Simulation summary

Ca2EuIrO6 (space group R-3, no. 148) by r²SCAN -> Ca 3d partial density of states at the Fermi level per eV per Ca atom 0.028, Eu 5d partial density of states at the Fermi level per eV per Eu atom 0.077, Eu 4f partial density of states at the Fermi level per eV per Eu atom 1.63, Ir 5d partial density of states at the Fermi level per eV per Ir atom 0.94, O 2p partial density of states at the Fermi level per eV per O atom 0.11
Ca2Au2In (space group Immm, no. 71) by r²SCAN -> Ca 3d partial density of states at the Fermi level per eV per Ca atom 0.36, Au 5d partial density of states at the Fermi level per eV per Au atom 0.080, In 5s partial density of states at the Fermi level per eV per In atom 0.038, In 5p partial density of states at the Fermi level per eV per In atom 1.05
WMoRuRh (space group Pmmm) by r²SCAN -> W 5d partial density of states at the Fermi level per eV per W atom 0.58, Mo 4d partial density of states at the Fermi level per eV per Mo atom 0.74, Ru 4d partial density of states at the Fermi level per eV per Ru atom 0.71, Rh 4d partial density of states at the Fermi level per eV per Rh atom 0.44
PdSc6S4 (space group Cmcm, no. 63) by r²SCAN -> Pd 4d partial density of states at the Fermi level per eV per Pd atom 0.15, Sc 3d partial density of states at the Fermi level per eV per Sc atom 0.70, S 3p partial density of states at the Fermi level per eV per S atom 0.062
Hf3Au2Ga4 (space group C2/m, no. 12) by r²SCAN -> Hf 5d partial density of states at the Fermi level per eV per Hf atom 0.81, Au 5d partial density of states at the Fermi level per eV per Au atom 0.12, Ga 4s partial density of states at the Fermi level per eV per Ga atom 0.012, Ga 4p partial density of states at the Fermi level per eV per Ga atom 0.17
Mg4AuSn2 (space group Cmmm, no. 65) by r²SCAN -> Au 5d partial density of states at the Fermi level per eV per Au atom 0.057, Sn 5s partial density of states at the Fermi level per eV per Sn atom 0.042, Sn 5p partial density of states at the Fermi level per eV per Sn atom 0.70
Pd4Ag3Te (space group I4/mmm) by r²SCAN -> Pd 4d partial density of states at the Fermi level per eV per Pd atom 0.39, Ag 4d partial density of states at the Fermi level per eV per Ag atom 0.060, Te 5s partial density of states at the Fermi level per eV per Te atom 0.14, Te 5p partial density of states at the Fermi level per eV per Te atom 0.71
Ag3GeI2F6 (space group C2/m) by r²SCAN -> Ag 4d partial density of states at the Fermi level per eV per Ag atom 0.57, Ge 4s partial density of states at the Fermi level per eV per Ge atom 0.001, Ge 4p partial density of states at the Fermi level per eV per Ge atom 0.005, I 5p partial density of states at the Fermi level per eV per I atom 1.51, F 2p partial density of states at the Fermi level per eV per F atom 0.069
Zr5In2Ge2 (space group Cmce, no. 64) by r²SCAN -> Zr 4d partial density of states at the Fermi level per eV per Zr atom 0.80, In 5s partial density of states at the Fermi level per eV per In atom 0.029, In 5p partial density of states at the Fermi level per eV per In atom 0.23, Ge 4s partial density of states at the Fermi level per eV per Ge atom 0.011, Ge 4p partial density of states at the Fermi level per eV per Ge atom 0.051
La2PtSi (space group P21/m) by r²SCAN -> La 5d partial density of states at the Fermi level per eV per La atom 0.58, La 4f partial density of states at the Fermi level per eV per La atom 0.069, Pt 5d partial density of states at the Fermi level per eV per Pt atom 0.12, Si 3p partial density of states at the Fermi level per eV per Si atom 0.29
CuCo5Se8 (space group F-43m, no. 216) by r²SCAN -> Cu 3d partial density of states at the Fermi level per eV per Cu atom 0.17, Co 3d partial density of states at the Fermi level per eV per Co atom 0.26, Se 4p partial density of states at the Fermi level per eV per Se atom 0.25
Ba3ZnSn3 (space group C2/m, no. 12) by r²SCAN -> Ba 5d partial density of states at the Fermi level per eV per Ba atom 0.14, Zn 3d partial density of states at the Fermi level per eV per Zn atom 0.002, Sn 5s partial density of states at the Fermi level per eV per Sn atom 0.014, Sn 5p partial density of states at the Fermi level per eV per Sn atom 0.091
CrIrO4 (space group Cmmm) by r2SCAN+U -> Cr 3d partial density of states at the Fermi level per eV per Cr atom 0.37, Ir 5d partial density of states at the Fermi level per eV per Ir atom 0.76, O 2p partial density of states at the Fermi level per eV per O atom 0.25
PuCoSn (space group P-62m, no. 189) by r²SCAN -> Pu 6d partial density of states at the Fermi level per eV per Pu atom 0.32, Pu 5f partial density of states at the Fermi level per eV per Pu atom 1.92, Co 3d partial density of states at the Fermi level per eV per Co atom 0.92, Sn 5s partial density of states at the Fermi level per eV per Sn atom 0.013, Sn 5p partial density of states at the Fermi level per eV per Sn atom 0.28
Ti3Ru2Pt (space group P4/mmm) by r²SCAN -> Ti 3d partial density of states at the Fermi level per eV per Ti atom 1.03, Ru 4d partial density of states at the Fermi level per eV per Ru atom 0.29, Pt 5d partial density of states at the Fermi level per eV per Pt atom 0.58
ZrInBi (space group I4/mmm, no. 139) by r2SCAN+rVV10 -> Zr 4d partial density of states at the Fermi level per eV per Zr atom 0.33, In 5s partial density of states at the Fermi level per eV per In atom 0.038, In 5p partial density of states at the Fermi level per eV per In atom 0.15, Bi 6s partial density of states at the Fermi level per eV per Bi atom 0.031, Bi 6p partial density of states at the Fermi level per eV per Bi atom 0.17
Y6Ru2Ag (space group Immm, no. 71) by r²SCAN -> Y 4d partial density of states at the Fermi level per eV per Y atom 0.90, Ru 4d partial density of states at the Fermi level per eV per Ru atom 0.42, Ag 4d partial density of states at the Fermi level per eV per Ag atom 0.066
Y2CuAg (space group P4/mmm, no. 123) by r²SCAN -> Y 4d partial density of states at the Fermi level per eV per Y atom 0.74, Cu 3d partial density of states at the Fermi level per eV per Cu atom 0.10, Ag 4d partial density of states at the Fermi level per eV per Ag atom 0.047
LaNiIrGa2 (space group I-4m2) by r²SCAN -> La 5d partial density of states at the Fermi level per eV per La atom 0.99, La 4f partial density of states at the Fermi level per eV per La atom 0.093, Ni 3d partial density of states at the Fermi level per eV per Ni atom 0.53, Ir 5d partial density of states at the Fermi level per eV per Ir atom 0.49, Ga 4s partial density of states at the Fermi level per eV per Ga atom 0.043, Ga 4p partial density of states at the Fermi level per eV per Ga atom 0.44
Ba2Rh4BiSb3 (space group P-4m2, no. 115) by r²SCAN -> Ba 5d partial density of states at the Fermi level per eV per Ba atom 0.46, Rh 4d partial density of states at the Fermi level per eV per Rh atom 0.85, Bi 6s partial density of states at the Fermi level per eV per Bi atom 0.063, Bi 6p partial density of states at the Fermi level per eV per Bi atom 0.40, Sb 5s partial density of states at the Fermi level per eV per Sb atom 0.043, Sb 5p partial density of states at the Fermi level per eV per Sb atom 0.49
Sr2Pd4ZnSn3 (space group P-4m2, no. 115) by r²SCAN -> Sr 4d partial density of states at the Fermi level per eV per Sr atom 0.48, Pd 4d partial density of states at the Fermi level per eV per Pd atom 0.25, Zn 3d partial density of states at the Fermi level per eV per Zn atom 0.007, Sn 5s partial density of states at the Fermi level per eV per Sn atom 0.048, Sn 5p partial density of states at the Fermi level per eV per Sn atom 0.69
BaSrGa2Si2 (space group P-3m1) by r²SCAN -> Ba 5d partial density of states at the Fermi level per eV per Ba atom 0.66, Sr 4d partial density of states at the Fermi level per eV per Sr atom 0.51, Ga 4s partial density of states at the Fermi level per eV per Ga atom 0.021, Ga 4p partial density of states at the Fermi level per eV per Ga atom 0.27, Si 3p partial density of states at the Fermi level per eV per Si atom 0.15
Ni2Co3O8 (space group P-1, no. 2) by r2SCAN+U -> Ni 3d partial density of states at the Fermi level per eV per Ni atom 0.079, Co 3d partial density of states at the Fermi level per eV per Co atom 0.075, O 2p partial density of states at the Fermi level per eV per O atom 0.069
Y2Ni5Si3 (space group Ibam, no. 72) by r²SCAN -> Y 4d partial density of states at the Fermi level per eV per Y atom 0.56, Ni 3d partial density of states at the Fermi level per eV per Ni atom 0.55, Si 3p partial density of states at the Fermi level per eV per Si atom 0.37
MoMn3Pt12 (space group P4/mmm, no. 123) by r²SCAN -> Mo 4d partial density of states at the Fermi level per eV per Mo atom 1.23, Mn 3d partial density of states at the Fermi level per eV per Mn atom 0.19, Pt 5d partial density of states at the Fermi level per eV per Pt atom 0.74
VRhB3 (space group Cmcm, no. 63) by r²SCAN -> V 3d partial density of states at the Fermi level per eV per V atom 1.03, Rh 4d partial density of states at the Fermi level per eV per Rh atom 0.30, B 2p partial density of states at the Fermi level per eV per B atom 0.051
TiPd6Au5 (space group Cmmm, no. 65) by r²SCAN -> Ti 3d partial density of states at the Fermi level per eV per Ti atom 0.83, Pd 4d partial density of states at the Fermi level per eV per Pd atom 0.27, Au 5d partial density of states at the Fermi level per eV per Au atom 0.12
Y2Zn3Al (space group Imm2, no. 44) by r²SCAN -> Y 4d partial density of states at the Fermi level per eV per Y atom 1.41, Zn 3d partial density of states at the Fermi level per eV per Zn atom 0.017, Al 3p partial density of states at the Fermi level per eV per Al atom 0.37
SrPdAgGa2 (space group P4/nmm) by r²SCAN -> Sr 4d partial density of states at the Fermi level per eV per Sr atom 0.48, Pd 4d partial density of states at the Fermi level per eV per Pd atom 0.27, Ag 4d partial density of states at the Fermi level per eV per Ag atom 0.076, Ga 4s partial density of states at the Fermi level per eV per Ga atom 0.058, Ga 4p partial density of states at the Fermi level per eV per Ga atom 0.64
NiCu (space group R-3m, no. 166) by r²SCAN -> Ni 3d partial density of states at the Fermi level per eV per Ni atom 1.60, Cu 3d partial density of states at the Fermi level per eV per Cu atom 0.15
BaSrAuGe2Si (space group Fmmm, no. 69) by r²SCAN -> Ba 5d partial density of states at the Fermi level per eV per Ba atom 0.26, Sr 4d partial density of states at the Fermi level per eV per Sr atom 0.13, Au 5d partial density of states at the Fermi level per eV per Au atom 0.020, Ge 4s partial density of states at the Fermi level per eV per Ge atom 0.003, Ge 4p partial density of states at the Fermi level per eV per Ge atom 0.13, Si 3p partial density of states at the Fermi level per eV per Si atom 0.14
BaPt2O4 (space group I41/a) by r²SCAN -> Ba 5d partial density of states at the Fermi level per eV per Ba atom 0.047, Pt 5d partial density of states at the Fermi level per eV per Pt atom 0.93, O 2p partial density of states at the Fermi level per eV per O atom 0.33